Calculated properties

C(CC)CHCHC(CO)CHCH ring adsorbed on Ru(10-11); rev-vdW-DF2; Bader charge on the adsorbate (net) -1.69 e; work function shift on adsorption at 1 adsorbate per 1.59 nm² -0.43 eV; highest harmonic vibrational frequency of the adsorbate 3078 cm-1
EtNH2 adsorbed on bare NiAl(110), adsorbed as the whole molecule, 1.08 per square nanometre; r2SCAN+rVV10; Bader charge on the adsorbate (net, positive for electron loss) -0.06 e; change in work function on adsorption (ΔΦ) -1.25 eV
CH2CH(CH2)O adsorbed on the Ir(111) surface; rev-vdW-DF2; Bader charge on the adsorbate (net) -0.53 e; work function shift on adsorption at 1 adsorbate per 1.03 nm² -0.44 eV; highest harmonic vibrational frequency of the adsorbate 2992 cm-1
tricarbonyl(1,3-cyclohexadiene)ruthenium adsorbed on α-cristobalite SiO2(101) with 4.9 single silanols per nm², adsorbed as the whole molecule, 0.61 per square nanometre; r2SCAN+rVV10; Bader charge on the adsorbate (net, positive for electron loss) 0.04 e; ΔE_vac on adsorption 0.06 eV
CH3NCHC(CH2)O adsorbed on Ni/Si-terminated NiSi(010) (axes b < a < c); rev-vdW-DF2; Bader charge on the adsorbate (net) -2.08 e; work function shift on adsorption at 1 adsorbate per 1.16 nm² -0.56 eV; highest harmonic vibrational frequency of the adsorbate 3141 cm-1
Pt(MeCp)Me3 adsorbed on fluorinated wurtzite ZnO(10-10), with 11.9 F per nm², coverage 0.75 per nm², intact; r2SCAN+rVV10 (remark: the surface is metastable, as it has a lower form; a bond of the surface opens); Bader charge on the adsorbate (net, positive for electron loss) 0.26 e; ΔE_vac on adsorption -1.97 eV
atomic Si on Si-precovered Mo(110) (10.7 Si/nm²), in-plane cell area 1.12 nm²; rev-vdW-DF2 (remark: an adsorbed state may be short-lived); Bader charge on the adsorbate (net) -0.05 e; ΔΦ_ads 0.01 eV; highest harmonic vibrational frequency of the adsorbate 234 cm-1
RuCl adsorbed on Al-terminated RuAl(100) precovered with 5.6 I per nm², in-plane cell area 1.07 nm²; rev-vdW-DF2; Bader charge on the adsorbate (net) -1.43 e; ΔΦ_ads 0.15 eV; highest harmonic vibrational frequency of the adsorbate 253 cm-1
ZrCp(NMe2)3 adsorbed on bare CoSi2(111), ending in a Si-Co-Si trilayer, adsorbed as the whole molecule, 0.91 per square nanometre; r2SCAN+rVV10; Bader charge on the adsorbate (net, positive for electron loss) -0.79 e; change in work function on adsorption (ΔΦ) -2.03 eV
MeNH2 adsorbed on β-Si3N4(0001) with 6.0 NH2 and 6.0 NH per nm², adsorbed as the whole molecule, 0.67 per square nanometre; r2SCAN+rVV10; Bader charge on the adsorbate (net, positive for electron loss) -0.03 e; ΔE_vac on adsorption 0.33 eV
SiCl4 on clean Ge(111)-(2×2) with adatoms and rest atoms, adsorbed as the whole molecule, 0.60 per square nanometre; r2SCAN+rVV10 (remark: at best metastable, as a reacted form is lower in r2SCAN+rVV10); Bader charge on the adsorbate (net, positive for electron loss) -0.06 e; ΔE_vac on adsorption -0.03 eV
Hf(NEtMe)4 adsorbed on bare α-Al2O3(0001), adsorbed as the whole molecule, 0.73 per square nanometre; r2SCAN+rVV10; Bader charge on the adsorbate (net, positive for electron loss) -0.14 e; ΔE_vac on adsorption -0.62 eV